Formula; Symmetry; Theory; Density of states within about 0.2 eV of the Fermi energy [states/eV per atom]; Average Fermi velocity [10⁵ m/s]; Elastic stiffness constant C11 [GPa]; Elastic stiffness constant C12 [GPa]; Elastic stiffness constant C13 [GPa]; Elastic stiffness constant C33 [GPa]
MoV₃; P4/mmm; GGA-PBEsol; 1.431; 3.800; 261.6; 224.2; 167.2; 322.1